Calculated properties

Calculations on rhombohedral Li4ErTm3Te8 (lithium erbium thulium telluride) (R-3m) with HSE06 (remark: 4f levels left out) yield a theoretical band gap Eg of 1.6 eV.